{"formula": "MnPt₄Ag intermetallic", "sg": "P4/mmm", "case": "(001) surface plane", "xc": "r2SCAN meta-GGA", "vacuum work function [eV]": 4.17}
{"formula": "IrSbTe4", "sg": "Pca21", "xc": "r²SCAN+rVV10", "magnetization M [μ_B/atom]": 0.00}